Computed values

At the B2GP-PLYP-D3(BJ)//ωB97X-D3(BJ) level, the gas-phase dissociative electron attachment e⁻ + BCl2(acac) → BCl2 + acac⁻ (acac: acetylacetonato) (remark: not checked against measurements) shows a thermochemical reaction threshold ΔE(0 K) of 2.97 eV.
According to ωB97M-V//ωB97X-D3(BJ), electron-impact ion-pair formation of C⁺ and Cl⁻ from gas-phase CCl (remark: not checked against measurements) has a thermochemical reaction threshold ΔE(0 K) of 11.90 eV.
According to ωB97M-V//ωB97X-D3(BJ), the gas-phase ion-pair formation e⁻ + Mg(NEt2)(OH) → Mg(OH)⁻ + NEt2⁺ (rearranged) + e⁻ (remark: not checked against measurements) has a thermochemical reaction threshold ΔE(0 K) of 6.94 eV.
According to r2SCAN-D4//ωB97X-D3(BJ), the gas-phase dissociative electron attachment e⁻ + CoCl(CO) → Co(CO) + Cl⁻ (remark: not checked against measurements) has a thermochemical reaction threshold ΔE(0 K) of 1.12 eV.
According to r2SCAN-D4//ωB97X-D3(BJ), the gas-phase ion-pair formation e⁻ + SiMe2(vinyl) → SiMe2⁺ + C2H3⁻ + e⁻ (remark: not checked against measurements) has a thermochemical reaction threshold ΔE(0 K) of 10.27 eV.
At the PBE0-D3(BJ)//ωB97X-D3(BJ) level, the gas-phase dissociative ionization e⁻ + ClNO → NCl⁺ + O + 2 e⁻ (remark: not checked against measurements) shows a thermochemical reaction threshold ΔE(0 K) of 16.18 eV.
According to ωB97M-V//ωB97X-D3(BJ), the gas-phase dissociative electron attachment e⁻ + SiCl(NHMe) → Si(NHMe)⁻ + Cl (remark: not checked against measurements; a ground state's spin is unsure) has a thermochemical reaction threshold ΔE(0 K) of 4.66 eV.
According to CCSD(T)//ωB97X-D3(BJ), the gas-phase dissociative electron attachment e⁻ + AlMe3(AsH3) → AlMe2(AsH3)⁻ + CH3 (remark: not checked against measurements) has a thermochemical reaction threshold ΔE(0 K) of 2.74 eV.
At the PBE0-D3(BJ)//ωB97X-D3(BJ) level, the gas-phase ion-pair process e⁻ + CF3CF2CH3 → CH3CF2⁺ + CF3⁻ + e⁻ (parent molecule: 1,1,1,2,2-pentafluoropropane) (remark: not checked against measurements) shows a thermochemical reaction threshold ΔE(0 K) of 10.11 eV.
According to ωB97M-V//ωB97X-D3(BJ), the gas-phase electron-impact dissociative ionization WHCl4 + e⁻ → Cl⁺ + WHCl3 + 2e⁻ (remark: not checked against measurements) has a thermochemical reaction threshold ΔE(0 K) of 15.79 eV.
According to CCSD(T)//ωB97X-D3(BJ), gas-phase dissociative attachment (e + BF2(OH2) → F + BF(OH2)⁻, anion made up of weakly associated fragments) (remark: not checked against measurements) has a thermochemical reaction threshold ΔE(0 K) of 2.63 eV.
At the r2SCAN-D4//ωB97X-D3(BJ) level, dissociative ionization of gaseous AsH by electron impact to give As + H⁺ + 2 e⁻ (remark: not checked against measurements) shows a thermochemical reaction threshold ΔE(0 K) of 16.44 eV.